Simulation summary

r2SCAN+rVV10 predicts that ZrSi2O6 (C2/c) (remark: doubtful) has a hole mass (harmonic mean over directions) of 2.565 m_e. rev-vdW-DF2 gives the neutral Ga vacancy (site 5 of 8) in Ga8Te2Se3S3 (P1) (32-atom cell, from the pure elements) a formation energy of 2.14 eV.